Computed values

Formula, System, Functional, Remark, Greatest recoil energy of any of the slab's O atoms [eV], Greatest recoil energy of any of the slab's Hf atoms [eV], Greatest recoil energy of any of the slab's F atoms [eV]
fluorinated monoclinic HfO2(-111) surface with 18.3 F atoms per nm², "one impact of a neutral 15 eV Ar atom, incident along the normal, on a line that passes 1.14 Å from F 1.0 Å above the top and 1.30 Å from Hf 0.5 Å below the top, slab at 0 K", r2SCAN molecular dynamics, "the total energy wasn't well conserved; one trajectory, not a mean", 0.89, 1.04, 3.40